First-principles data

Calculations on Ti(HI)(NH)I₃* → Ti(NH)I₃* + HI* on N/Ti-terminated TiN(100) with rev-vdW-DF2 (remark: this method missed its lab check) yield an activation energy from the adsorbed reactant of 0.06 eV.

With harmonic transition-state theory on optB88-vdW//rev-vdW-DF2, we obtain for the reaction Zr(CH3O)(MeCp)2* → Zr(MeCp)2* + CH3O* on Si-terminated ZrSi2(021) (axes c < a < b) (remark: the same calculation in rev-vdW-DF2 missed its lab check on barriers; the barrier may be far too high, as the top wasn't joined to the reactant; no saddle, as the path falls straight to the products) a log10 of the forward rate coefficient in s⁻¹ at 200 °C of 3.2, a log10 of the forward rate coefficient in s⁻¹ at 300 °C of 4.8, a log10 of the forward rate coefficient in s⁻¹ at 400 °C of 6.0 and a log10 of the reverse rate coefficient in s⁻¹ per surface site at 300 °C, for unit coverages of the reacting species of -0.8.

Calculations on an O atom (neighbours Ga at 1.81 Å (which has 4 O), Ga at 1.89 Å (4 O), Zn at 1.95 Å (4 O); 3.24 Å from the defect) at an O vacancy with one H 2.4 Å away (charge -1; as H on metal; the missing O was bonded to 1 In, 1 Ga and 2 Zn; the metals nearest to the vacant site are Zn at 1.5 Å, Zn at 1.6 Å, In at 2.0 Å, Ga at 3.0 Å and Ga at 3.6 Å) in amorphous multicomponent oxide with In, Ga and Zn cations in a mole ratio of 1:1:2 with DFT (r2SCAN) (remark: not checked against measurements; a learned potential made the glass; it may ionize in a larger cell; metals trap two of the electrons, and in HSE06 such forms are almost never as stable as charge +1; includes a lasting rearrangement of the glass; without the cell's charged background, about 0.2 eV higher per unit of positive charge; with the core hole its sign may differ) yield an initial-state O 1s core-level binding energy shift relative to the O average in the defect-free film of -0.04 eV and an O 1s binding energy shift without final-state effects, relative to the same atom in the absence of the defect of -0.58 eV.

With r2SCAN with semicore states, we obtain for a Ga atom (bonded to 5 O at 1.84 to 2.02 Å) in amorphous gallium zinc oxide with an atomic Ga:Zn ratio of 2:1 (undefected host, quenched structure no. 7) (remark: such values missed their lab check; a learned potential made the glass) a ⁷¹Ga QCC (C_Q) of -19.0 MHz.

With optB88-vdW//rev-vdW-DF2, we obtain for the reaction Ru(acac)2(CO)2* → Ru(CH3C(O)CHC(CH2)O)(acac)(CO)2* + H* on Ru(0001) precovered with 12.6 Si per nm² (1.59 nm² cell, acac: acetylacetonate) (remark: the same calculation in rev-vdW-DF2 missed its lab check on clean surfaces' barriers; the surface itself rearranges; an adsorbed state may be short-lived; the layer has a lower arrangement that the search missed; the search may have missed a lower arrangement of the layer; DFT didn't follow the whole path) an activation energy from the adsorbed reactant of 1.01 eV.

Calculations on an O atom (neighbours Ga at 1.84 Å (which has 4 O), Ga at 1.85 Å (4 O), In at 2.25 Å (6 O); 2.57 Å from the defect) at interstitial H (charge -1; as H on metal; nearest metals Ga at 1.5 Å, Ga at 2.4 Å, Ga at 2.8 Å, Ga at 3.1 Å and Ga at 3.3 Å) in amorphous multicomponent oxide with In, Ga and Zn cations in a mole ratio of 2:3:1 with r2SCAN ΔSCF (remark: not checked against measurements; a learned potential made the glass; usually not the lowest form at this charge; includes a lasting rearrangement of the glass; without the cell's charged background, about 0.2 eV higher per unit of positive charge) yield a XPS chemical shift ΔEb of the O 1s level relative to its mean in the defect-free film of -0.20 eV.

With r2SCAN+rVV10, we obtain for rearranged fluorinated h-La₂O₃(0001) (with F) with 0.8 nm⁻² of O each swapped for 2 F (1.20 nm² supercell) an E_vac(modified) − E_vac(unmodified), each relative to the potential deep in the slab of 0.01 eV.

Calculations on a Ga atom (bonded to 5 O; 2.72 Å from the defect) at interstitial H (charge +1; as a hydroxyl; nearest metals Ga at 2.4 Å, Ga at 2.4 Å, Ga at 2.7 Å, In at 3.1 Å and Ga at 3.1 Å) in amorphous multicomponent oxide with In, Ga and Zn cations in a mole ratio of 1:4:1 with LAK on r2SCAN geometries (remark: such values missed their lab check; a learned potential made the glass) yield a ⁷¹Ga QCC (C_Q) of -9.5 MHz.

With hybrid DFT (HSE06), we obtain for the (Mg(Hf) + Mg(Hf)) complex in ferroelectric orthorhombic HfO₂ (charge -1, spin 1/2, about C1 symmetry, nucleus: O with 1 O at 1.33 Å, 2 Mg at 2.25 to 2.30 Å and 1 Hf at 2.50 Å, 1.33 Å from the atom with the most spin) (remark: this charge is never the stable one; the electron may be partly the host's own; the sign means little, as η is near 1) an eQV_zz/h at the ¹⁷O nucleus of 16.1 MHz and a η_EFG of 0.90.

With ωB97X-D3(BJ), we obtain for gaseous SbCl3(OMe2) (name: trichloro(dimethyl ether)antimony) a shortest centre–ligand Sb–Cl bond distance of 2.335 Å, a maximum Sb–Cl distance (central atom to ligand) of 2.350 Å, a Sb-O internuclear distance of 2.673 Å, a θ_min(Cl–Sb–Cl) of 94 degrees, a ∠(Cl–Sb–Cl)_max of 98 degrees and a smallest ∠(Cl–Sb–O) of 80 degrees.

Calculations on an N atom (bonded to H, C and Si, and to Si of the surface; donating an H bond to N; N-C 1.51 Å, N-Si 2.17 Å, N-surface Si 1.74 Å) of intact adsorbed SiH2(NHtBu)2 on bare β-Si3N4(0001) (coverage 0.67 per nm²) with HSE06 ΔSCF on r2SCAN+rVV10 geometries (remark: not checked against measurements; the surface is metastable, as it has a lower form; partly dissociated, with a bond stretched by over 18%; at best metastable, as a reacted form is lower) yield a core-level N 1s binding-energy shift (relative to N bonded to H, C and Si in gaseous SiH2(NHtBu)2) of 0.33 eV.

Calculations on an O atom (neighbours Zn at 1.97 Å (which has 4 O), In at 2.04 Å (4 O), In at 2.10 Å (6 O); 2.36 Å from the defect) at interstitial H (charge -1; as H on metal; nearest metals Zn at 1.6 Å, Zn at 1.7 Å, Zn at 2.0 Å, Zn at 2.6 Å and Zn at 3.4 Å) in amorphous indium zinc oxide with an atomic In:Zn ratio of 1:3 with HSE06 on r2SCAN geometries (remark: such values missed their lab check; a learned potential made the glass; usually not the lowest form at this charge) yield a ¹⁷O QCC (C_Q) of 5.10 MHz and a quadrupolar asymmetry of 0.33.

Calculations on gaseous Ru(cod)(CO) (name: carbonyl(1,5-cyclooctadiene)ruthenium) with binary-encounter-Bethe (BEB) theory on G0W0 levels//ωB97X-D3(BJ) (remark: not checked against measurements) yield a total electron impact ionisation cross-section at 50 eV of 31.8 Å², a total electron impact ionisation cross-section at 70 eV of 33.3 Å², a total electron impact ionisation cross-section at 100 eV of 32.2 Å², a total electron impact ionisation cross-section at 200 eV of 25.5 Å², a total electron impact ionisation cross-section at 500 eV of 15.0 Å² and a total electron impact ionisation cross-section at 1000 eV of 9.08 Å².

Calculations on a Ga atom (bonded to 4 O; 3.09 Å from the defect) at an O vacancy (charge +2; the missing O was bonded to 3 Ga; nearest metals Ga at 2.3 Å, Ga at 2.3 Å, Ga at 2.5 Å, Ga at 3.1 Å and Ga at 3.1 Å) in amorphous-phase Ga₂O₃ with DFT (r2SCAN) (remark: not checked against measurements; a learned potential made the glass; without the cell's charged background, about 0.2 eV higher per unit of positive charge; with the core hole its sign may differ) yield an initial-state Ga 1s core-level binding energy shift relative to the Ga average in the defect-free film of 0.20 eV and a Ga 1s binding energy shift without final-state effects, relative to the same atom in the absence of the defect of 0.31 eV.

Calculations on a Fe(Mo) center in cubic Mo3 Si1 (space group Pm3̄n) (rich limits from the elemental reference phases or the onset of spontaneous vacancy formation, neglecting secondary compound phases) with PBEsol on r2SCAN geometries (remark: not checked against measurements) yield a dissolution energy of Fe from bulk Fe (Mo-rich) of 0.88 eV and a dissolution energy of Fe from bulk Fe (Si-rich) of 0.38 eV.

With r2SCAN+rVV10, we obtain for the reaction O-SiMe3* + Ti(OiPr)4 → O-Ti(OiPr)3* + SiMe3(OiPr) (inhibitor's displacement; following O-H* + SiMe3(NMe2) → O-SiMe3* + HNMe2; the grafted Si is bonded to one O of the surface) on α-cristobalite SiO2(101) with 4.9 single silanols per nm² (1.63 nm² cell) a product-state bond length of the newly formed Ti–O bond of 1.83 Å.